- wurtzite GaN (P63mc), As on N's site next to interstitial Be, charge +2, atom: As with 4 Ga at 2.26 to 2.28 Å and 1 Be at 2.90 Å, part of the defect: r2SCAN ΔSCF (remark: such values missed their lab check) As 3d BE shift referenced to the arsenic-on-gallium defect with charge +2 -4.24 eV, As 3d initial-state CLS vs. As_Ga (q = +2) -4.28 eV, core-hole screening contribution to the As 3d binding-energy shift with respect to substitutional As_Ga with charge +2 0.04 eV
- Al2O3 on As-terminated In0.5Ga0.5As(001), As atom (bonded to 1 H at 1.52 Å, 1 Ga at 2.50 Å and 1 In at 2.65 Å; bonded to the added H; 0.8 Å into the In0.5Ga0.5As from the interface) at a regular As-As bond with added 2 H (charge 0; 1.2 Å into the In0.5Ga0.5As from the interface) in a stack: PBEsol ΔSCF on HSE06 geometries (remark: atoms' shifts narrowly missed their lab check; one small model of the interface; the alloy is an ordered stand-in; atoms move off their sites) As 3d binding energy minus its average over interior sites of the In₀.₅Ga₀.₅As without the defect 0.26 eV, initial-state contribution to the As 3d core-level shift relative to the mean line position inside defect-free In₀.₅Ga₀.₅As 0.01 eV, ΔEB(As 3d), final-state component, referred to the average line inside the In₀.₅Ga₀.₅As in the defect-free structure 0.25 eV